| Crystal | Symmetry | Case | Theory | Remark | Result |
|---|---|---|---|---|---|
| YMgSi | I4/mmm | (001) surface | r2SCAN | - | work function 2.9 eV |
| WS2–MoS2 alloy (25% MoS2) doped with Nb to 10^20.62 cm⁻³, grown at 1000 °C, anion share 1 and a hydrogen partial pressure of 10^−4 bar, with a post-growth anneal at 675 °C | - | - | HSE06 defect energies with mass action | hydrogen from H2 or its compound with the anion, whichever gives it the lower chemical potential; an upper limit | log10 of the compensating charge per cm³ 12 |
| KBaNiF7 | P21/m | no spin | r2SCAN+U | - | energy of formation -2.8 eV per atom |
| cation-initiated AlSb on Ge5Sn3 under +0.3% strain | - | - | PBE | positive if it keeps its carrier in the second material | valence band offset 0.726 eV; conduction band offset 1.21 eV |
| DyNiOsSi2 | I-4m2 | - | r2SCAN | - | volume 16 Å³ per atom |
| Pd2YLu | Fm-3m | - | r2SCAN | - | energy of formation -0.9 eV per atom |
| Pt5SbP | P4/mmm | - | r2SCAN | - | energy of formation -0.3 eV per atom |
| AgLa2KS4 | R3m | element: Ag, temperature: 600, vacancies: 0 | PET-MAD, by classical dynamics | - | log10 of Ag's tracer diffusion coefficient (or its upper limit) at 600 K in the perfect crystal, in dynamics under a universal potential -4.95 cm²/s; log10 of Ag's ionic conductivity (or its upper limit) at 600 K in the perfect crystal, in dynamics under a universal potential -0.55 S/cm; activation energy of Ag's diffusion in the perfect crystal, in dynamics under a universal potential 0.15 eV |
| ScKTe2 | R-3m | - | r2SCAN with spin-orbit coupling | - | band gap with spin-orbit coupling in r2SCAN 0.81 eV |
| matlockite-type SrBrF | - | - | r2SCAN | - | density 4.71 g/cm³; energy above competing phases -60 meV/atom |
| Pt2Ba | P6/mmm | - | r2SCAN+rVV10 | - | density 11.49 g/cm³; energy above competing phases 71 meV/atom; cohesive energy 5.62 eV/atom; states at Fermi level 0.10 per eV per atom |
| LiPd2Pb | Fm-3m | - | r2SCAN | - | net moment 0.0 μB per atom |
| Si: the Si(001) surface with 1 B and 3 Ge added, and 1 Si removed, structure 76ca84 | - | - | PBEsol | - | energy from the start -0.46 eV |
| chalcopyrite SnZnAs2 | I-42d | - | HSE06+D3 | - | net moment 0.0 μB per atom |
| epsilon-Bi2O3 | - | Pb_Bi | r2SCAN, against HSE06's band edges | - | defect's deepest level, from the nearer band edge 0.85 eV; defect's donor level, below the conduction-band bottom 2.42 eV; dopant's acceptor level above the valence-band top 0.85 eV |
| (10-12)-oriented CuAcGe surface | P6_3/mmc | - | r2SCAN | - | work function 3.2 eV |